First-principles data

crystal, case, theory, remark, relative energy with respect to the ferroelectric Pca2_1 film [meV per formula unit]
antipolar orthorhombic (Pbca) HfO2 with La on 6.25% of the cation sites and compensating vacancies on 1.56% of the O sites, "clamped to the polar phase's (001) plane at -3% biaxial strain, in its own lowest orientation, one quasi-random Hf30La2O63 cell", r2SCAN+rVV10, not checked against measurements, -79.8
"Al-Ta co-doped m-ZrO2 (P21/c), 6.25 cat% Al and 6.25 cat% Ta", "clamped to the polar phase's (001) plane at 0% biaxial strain, in its own lowest orientation, one quasi-random Zr28Al2Ta2O64 cell", HSE06 on r2SCAN+rVV10 geometries, not checked against measurements, -38.4